Simulation summary

The etch step (*O)3SiCl + HF(g) + NH3(g) → (*O)2SiClF + *OH + NH3(g) (HF breaking the Si-O back bond, with NH3 as the proton's relay) on α-cristobalite SiO2(101) with 4.9 Cl per nm² (1.63 nm² cell) was studied in RPBE//r2SCAN+rVV10 (remark: not checked against measurements; a better way to the gas may need less), where its E_des of the gaseous product equals 0.09 eV.
The etch step *OH + *OH → *O + H2O(g) (H2O forming from OH and a neighbouring OH; once the site has reacted with 2 HF) on pristine monoclinic HfO2(-111) (1.31 nm² cell) was studied in HSE06-D3(BJ)//r2SCAN+rVV10 (remark: not checked against measurements; a better way to the gas may need less; other bonds change too; the reference surface relaxed to a lower form), where its energy to desorb the gaseous product equals 1.82 eV.
Within RPBE//r2SCAN+rVV10, the etch step (*Si)3SiH + Br(g) → (*Si)3Si• + HBr(g) (Br• taking H) on H-Si(111) surface with each top Si atom singly terminated (1.15 nm² cell) (remark: not checked against measurements; the product is barely a minimum) is found to have an E_des of the gaseous product of 0.08 eV.
Within r2SCAN+rVV10, the etch step (*N)SiF3 + COF2(g) → *N(COF) + SiF4(g) (COF2 breaking the last Si-N back bond; once the site has reacted with 2 HF) on β-Si3N4(0001) with 6.0 F and 6.0 NH per nm² (1.50 nm² cell) (remark: not checked against measurements; a better way to the gas may need less) is found to have an E_des of the gaseous product of 0.37 eV.